## IrPTe (#146)
HSE06 results
calculated minimum direct band gap: 2.22 eV
ρ: 10.60 g/cc
energy relative to competing phases: -22 meV atom⁻¹